Calculated properties

Within r2SCAN+rVV10, ThRb2CsI8 in P2/m is found to have a PDOS(EF) of thorium 6d orbitals per eV per atom of Th of 0.00, a PDOS(EF) of thorium 5f orbitals per eV per atom of Th of 0.00 and a PDOS(EF) of iodine 5p orbitals per eV per atom of I of 0.064.